Q: What does PET-OMat-S (machine-learned potential) give for the (1 1 0) tetragonal Au2IrMg3 surface (#123) (6.6 Å slab)?
A: The surface energy is 1.13 J/m2.

Q: What does N12-SX give for the (11-20) surface of SrLaAsS (R3m) (4.3 Å film) (remark: doubtful: it includes the strain energy of another functional's geometry)?
A: The surface energy is 0.78 J/m2.

Q: What does BLYP give for the (0 1 0) orthorhombic Al2CuPtRu2 surface (#65) (12.6 Å slab)?
A: The surface energy is 1.73 J/m2.

Q: What does r²SCAN give for the (11-20) hexagonal VTaB4 surface (#191) (9.1 Å slab)?
A: The surface energy is 2.80 J/m2.